DFT results

| Compound | Space group | Theory | Enthalpy of formation [eV per atom] |
|---|---|---|---|
| CrSbO3 | #62 | r²SCAN | -1.72 |
| rock-salt TmP | - | GGA-PBE | -1.63 |
| Cu6S5 | #164 | r²SCAN | -0.17 |
| ZrFeOF5 | #74 | GGA-PBE | -2.92 |
| CuNaCsS3 | #5 | r²SCAN | -0.76 |
| Pd5Cl14 | C2/m | r2SCAN+rVV10 | -0.62 |
| ZnPt2Co2 | #139 | r²SCAN | -0.26 |
| CsSmO2 | P63/mmc | GGA-PBE | -2.53 |
| (PCl3)(P4O9) | Cm | r2SCAN+D4 | -1.74 |
| Sr7Se2Cl10 | #12 | GGA-PBE | -2.41 |
| MgNa2Se2 | #60 | r2SCAN+rVV10 | -1.33 |
| CdCu2GeS4 | #121 | HSEsol | -0.55 |
| ThBaAs2 | #227 | r2SCAN+rVV10 | -1.58 |
| SnSb2O6 | P-31m | HSE | -1.32 |
| CsCaNi4As4 | P4/mmm | r²SCAN | -0.57 |
| Ag2SrSiS4 | #121 | HSE | -0.99 |
| IrNiScSi3 | #139 | r²SCAN | -0.78 |
| AlFeBaSe4 | #1 | r2SCAN+rVV10 | -1.24 |
| RuMnBr6 | #149 | r2SCAN+U+rVV10 | -0.69 |
| BaCs2S2 | #72 | r²SCAN | -1.59 |
| ordered In0.5Al0.5F2 | #127 | r²SCAN | -3.17 |
| Os2TaB | #63 | GGA-PBE | -0.29 |
| Mg7Li9N8 | #216 | GGA-PBEsol | -0.62 |
| Al2PtLu | #63 | r²SCAN | -1.06 |
| AuLiF4 | #14 | r²SCAN | -1.86 |
| Ta4YSe4S4 | #216 | GGA-PBE | -1.00 |
| MnO3Cl | #36 | r2SCAN+rVV10 | -0.97 |
| Mn3Ag2Cl8 | #166 | r2SCAN+U | -1.32 |
| Th2BiO2 | #139 | HSE | -2.72 |
| PtSbP | P213 | GGA-PBE | -0.52 |
| BaB2O3F2 | #4 | r²SCAN | -3.21 |
| AlK3H6 | #14 | HSE | -0.24 |